DFT results

crystal  space group  system  functional  VBM depth below vacuum [eV]
Ag<sub>2</sub>TeI<sub>4</sub>  I4/m, #87  (101) surface plane, d<sub>slab</sub> = 11.0 Å  r2SCAN+rVV10  5.73